r2SCAN+rVV10 run on clean Si(001)-2×1, with its top three layers of Ge, reaction SiH2Cl2(g) → SiH2Cl* + Cl* (dissociative adsorption; the two halves go to facing atoms of two dimer rows) at whichever two nearby dimer atoms give the lowest path (bare Ge and bare Ge), 2.36 nm² cell finished: Si-Ge bond length of the newly formed bond in the product = 2.37 Å, Cl-Ge bond length of the newly formed bond in the product = 2.24 Å
r2SCAN+rVV10 run on H-terminated Ge(110) except at the reaction site, reaction SiH2I2(g) → SiH2I* + I* (dissociative adsorption) at two bonded surface atoms (bare Ge and bare Ge), 1.36 nm² surface cell finished: Si-Ge bond length of the newly formed bond in the product = 2.40 Å, I-Ge bond length of the newly formed bond in the product = 2.58 Å